Calculations on the band of the O-H stretch of weakly hydrogen-bonded OH bonded to Si (the lower in wavenumber of 2 such; one mode per cell) at the reacting site before the step Sn-O-H* + HfCl4 → Sn-O-HfCl3* + HCl (earlier: SnCl4 binds at O-H and loses Cl as HCl, then H2O replaces the grafted group's Cl with OH, releasing HCl (three times)) on SiO2(101) (α-cristobalite, 4.9 single silanols/nm²) (1.6 nm² supercell) with rev-vdW-DF2 (remark: not checked against measurements) yield an infrared intensity per cell for polarization perpendicular to the surface of 15 km/mol. With r2SCAN+rVV10, we obtain for the band of the skeletal bend at N bonded to two C and two W (mixed with the antisymmetric W-N stretch of N bonded to two C and two W; the lower in wavenumber of 2 such; one mode per cell) at the reacting site after the step SiMe3(NMe2) → SiMe3* + NMe2* on W(110) with 0.5 ML O in threefold hollows, (2×1) (1.1 nm² supercell) (remark: not checked against measurements; the product may have lower forms) an infrared intensity per cell for polarization perpendicular to the surface of 0.0 km/mol. Calculations on the band of the Al-Cl stretch of Cl bonded to Al and Mo (the higher in wavenumber of 2 such; 2 modes per cell) at the reacting site after the step MoCl4* → MoCl3* + Cl* (earlier: MoCl5 dissociates at its bond to Cl) on clean Al(111) (1.1 nm² supercell) with r2SCAN+rVV10 (remark: not checked against measurements; the product may have lower forms) yield an infrared intensity per cell for polarization perpendicular to the surface of 23 km/mol. With DFT-PBEsol, we obtain for the band of the bend of OH bonded to Hf and two Zr (the higher in wavenumber of 2 such; one mode per cell) at the reacting site before the step O-HfCl3* + H2O → O-HfCl2(OH)* + HCl (earlier: HfCl4 binds at O-H and loses Cl as HCl) on OH-terminated monoclinic ZrO2(-111) (4.5 bridging OH nm⁻²) (1.3 nm² supercell) (remark: not checked against measurements; rough, from few k-points) an in-plane infrared intensity I_x + I_y per cell of 240 km/mol. With DFT-PBEsol, we obtain for the band of the rock of CH3 bonded to Si (mixed with the antisymmetric Si-C stretch of CH3 bonded to Si; motion of the slab's own bonds; the 3rd highest in wavenumber of 3 such; 2 modes per cell) at the reacting site after the step N-H* + SiMe3(NMe2) → N-SiMe3* + HNMe2 on β-Si3N4(10-10) surface terminated with 4.5 NH2 and 4.5 NH per nm² (1.3 nm² supercell) (remark: not checked against measurements; the product may have lower forms; less sure, as it couples to atoms that were held) an infrared intensity per cell for polarization perpendicular to the surface of 3.7 km/mol. With DFT-PBEsol, we obtain for the band of the rock of SiH2 bonded to two O (mixed with the bend of OH bonded to Ga and Si; one mode per cell) at the reacting site after the step O-SiH2(NHtBu)* + H2O → O-SiH2(OH)* + tBuNH2 (earlier: SiH2(NHtBu)2 binds at O-H and loses NHtBu as tBuNH2) on amorphous InGaZnO4 with 6.9 OH/nm² (1.2 nm² supercell) (remark: not checked against measurements; one small patch, and a learned potential made the glass; the product may have lower forms; rough, from few k-points) an in-plane infrared intensity I_x + I_y per cell of 50 km/mol. Calculations on the band of the C-H stretch of CH bonded to two C and Ru (the lower in wavenumber of 2 such; one mode per cell) at the reacting site after the step Ru(EtCp)2 → C14H17Ru* + H* (Ru(EtCp)2 dissociates at a C-H bond of an ethyl's CH3) on clean Ir(111) (1.0 nm² supercell) with rev-vdW-DF2 (remark: not checked against measurements; the product may have lower forms) yield an infrared intensity per cell for polarization perpendicular to the surface of 0.2 km/mol. Calculations on the band of the rock of CH3 bonded to C (mixed with the C-C stretch of CH3 bonded to C; the higher in wavenumber of 2 such; 2 modes per cell) at the reacting site after the step N-H* + Hf(NEtMe)4 → N-Hf(NEtMe)3* + HNEtMe on fully passivated Si(100)-2×1 with one NH2 on each dimer atom along one side of the row and one H on each along the other (1.2 nm² supercell) with rev-vdW-DF2 (remark: not checked against measurements; the product may have lower forms) yield an infrared intensity per cell for polarization perpendicular to the surface of 4.2 km/mol. Calculations on the band of the in-plane vibration of H bonded to three Mo (mixed with the up-and-down vibration of H bonded to three Mo; the higher in wavenumber of 2 such; one mode per cell) at the reacting site after the step H2O → OH* + H* (H2O dissociates at a bond to H) on Mo(110), with half a layer of O in threefold hollows (2×1) (1.1 nm² cell) with rev-vdW-DF2 (remark: not checked against measurements; the product may have lower forms) yield an infrared intensity per cell for polarization perpendicular to the surface of 0.8 km/mol. With DFT-PBEsol, we obtain for the band of the bend of SH bonded to Ge and Hf (the lower in wavenumber of 2 such; one mode per cell) at the reacting site after the step S-H* + HfCl4 → S-HfCl3* + HCl on fully passivated Ge(100)-2×1 with one SH on each dimer atom along one side of the row and one H on each along the other (1.3 nm² supercell) (remark: not checked against measurements; the product may have lower forms) an infrared intensity per cell for polarization perpendicular to the surface of 0.1 km/mol. With DFT-PBEsol, we obtain for the band of the antisymmetric Hf-O stretch of O bonded to four Hf (one mode per cell) at the reacting site after the step HfCl3* → HfCl2* + Cl* (earlier: HfCl4 dissociates at its bond to Cl) on clean monoclinic HfO2(-111) surface (1.3 nm² supercell) (remark: not checked against measurements; the product may have lower forms; less sure, as it couples to atoms that were held; rough, from few k-points) an in-plane infrared intensity I_x + I_y per cell of 290 km/mol. Calculations on the band of the symmetric C-H stretch of CH3 bonded to Si (3 modes per cell) at the reacting site after the step SiMe3(NMe2) → SiMe3* + NMe2* on clean Cu(111) (0.9 nm² supercell) with r2SCAN+rVV10 (remark: not checked against measurements; the product may have lower forms) yield an infrared intensity per cell for polarization perpendicular to the surface of 27 km/mol.